{"compound": "Bi₄GaBa₄", "space_group": "P4₂/nmc", "method": "r2SCAN+rVV10", "normalized first moment of the occupied Bi 6s projected density of states about EF [eV]": -9.88, "n(Bi 6p) per atom summed over filled states": 4.4, "normalized first moment of the occupied Bi 6p projected density of states about EF [eV]": -1.09}
{"compound": "U₂AgTl₃Te₆", "space_group": "C2/m", "method": "r2SCAN+rVV10", "V/N [Å³/atom]": 34}
{"compound": "Ir₃NiSr₂Si₄", "space_group": "P4̄m2", "method": "DFT (r2SCAN)", "ΔHf [eV atom⁻¹]": -0.8}
{"compound": "Mo₂CrTlO₈", "space_group": "Pnma", "method": "r2SCAN+U", "computed VBM–CBM gap [eV]": 3.0}
{"compound": "Bi₂AsS", "space_group": "R3̄m", "method": "r2SCAN+rVV10", "density of states at the Fermi level [per eV per atom]": 0.46}
{"compound": "Bi₃Sr₉N₂", "space_group": "P3̄m1", "method": "r2SCAN+rVV10", "mean Sr Bader volume [Å^3]": 22.3, "mean Bi Bader volume [Å^3]": 61.1, "mean N Bader volume [Å^3]": 20.5}
{"compound": "RaMnCO₃F₂", "space_group": "P6₃/m", "method": "r2SCAN+U", "θCW [K]": -36}
{"compound": "CsSbCl₄F₂", "space_group": "P4₂/m", "method": "r2SCAN+rVV10", "V/N [Å³/atom]": 32}
{"compound": "Ti4CuGa", "space_group": "Cmmm", "method": "DFT (r2SCAN)", "shortest Ti–Cu distance [Å]": 2.72, "shortest Ti–Ga distance [Å]": 2.72}
{"compound": "Zn₂Ag₄Zr₃", "space_group": "Cccm", "method": "DFT (r2SCAN)", "density of states at the Fermi level [per eV per atom]": 0.33}
{"compound": "ZrYB₄", "space_group": "Immm", "method": "DFT (r2SCAN)", "ωp [eV]": 4.92, "vF,rms [×10⁵ m/s]": 7.11, "ρ0λ product [×10⁻¹⁶ Ω m²]": 14.9, "ωp,min [eV]": 4.77, "ħω_p (max) [eV]": 5.03, "ρ0λ along the best axis [×10⁻¹⁶ Ω m²]": 14.2}
{"compound": "Ga₄Au₉Ag₂", "space_group": "P3̄m1", "method": "DFT (r2SCAN)", "computed Eg^SOC [eV]": 0.00}